DFT results

| Formula | Symmetry | Case | Functional | Remark | Result |
|---|---|---|---|---|---|
| NaBaHgBi | No. 216 | +0.5% isotropic strain within the (111) plane | DFT-r2SCAN | - | strain energy Es 0.120 meV per atom; mean in-plane normal stress in the tension-positive convention 0.170 GPa |
| Hf2Nb3MoN6 | No. 38 | -1% isotropic strain within the (001) plane | DFT-PBEsol | - | mean atomic volume 10.5 Å³/atom |
| YAg2Al2 | I4/mmm | - | PBEsol+SOC | - | mean atomic volume 19.5 Å³/atom |
| C2H6Cl5SeTa | No. 36 | +2% (001) biaxial strain, out-of-plane dimension fixed | rVV10 | doubtful | effective mass of electrons 4.74 m_0 |